Simulation summary

At the PET-OMAD-S+D3(BJ) (machine-learned potential) level, SnSi₄C₅ (P3m1) (+4.5% strain along [112̄0], no Poisson relaxation) shows a strain energy E_s of 26.53 meV/atom and a σ_uniaxial (tensile > 0) of 16.22 GPa.
At the WC level, MgSc (R-3m) (remark: doubtful: it includes the strain energy of another functional's geometry) shows an enthalpy of formation of 0.03 eV/atom.
According to bond-order (force field), Cd₃SeTe₂ (I4̄m2) has an atomic volume of 31.7 Å³/atom.
According to DFT-LDA, a two-dimensional (2D) nanosheet of GeSe (+3% equibiaxial in-plane strain) has a computed band gap E_g of 1.08 eV.
According to PET-OMAD-S+D3(BJ) (machine-learned potential), trigonal Te ([11̄00], [0001] shear strain component = +4.5%) (remark: doubtful: it relaxed to a cell whose proportions differ from the given one's by over 8%) has a strain energy E_s of 5.025 meV/atom and a shearing stress of 1.295 GPa.
At the GGA-PBE level, NbTeF₂ (P4/mmm) (remark: doubtful) shows a minimum optical phonon frequency ω_min at the Γ point (imaginary modes negative) of 77.23 cm⁻¹.
Measurements on unstrained SiO2 (phase not stated) find a band gap of 9.0 eV (300 K). According to GGA-PBEsol, SiO₂ (Ama2) (+2% (100) biaxial strain, out-of-plane dimension fixed) has a computed band gap E_g of 5.59 eV.
According to GGA-PBE, Ta₃Nb₅N₈ (P3m1) ((0001)-plane biaxial strain: -1.6%) has a DOS near E_F (about ±0.4 eV) of 0.096 states/eV per atom.
According to CHGNet 0.3.0 (machine-learned potential), GeSi₇ (Amm2) (uniaxial [001] strain of -0.5%) has an atomic volume of 20.8 Å³/atom.
At the MACE-MPA-0+D3(BJ) (machine-learned potential) level, Cu₂InGaO₄ (P3̄m1) shows a minimum optical phonon frequency ω_min at the Γ point (imaginary modes negative) of 41.99 cm⁻¹.
According to r2SCAN meta-GGA, NbWC (P3m1) has a DOS near E_F (about ±0.2 eV) of 0.351 states/eV per atom and an average Fermi velocity of 6.550 10⁵ m/s.
Experimentally, CdSiP2 (chalcopyrite, I-42d) has a density of 4 g/cm³. At the DFT-LDA level, CdSiP2 (P3m1) shows a crystallographic density D_x of 4.017 g cm⁻³, an average nearest-neighbor distance of 2.285 Å, a unit cell dimension a of 3.841 Å, a unit-cell edge length c of 6.548 Å and a mean distance between the phosphorus site and the 4 closest atoms of 2.391 Å.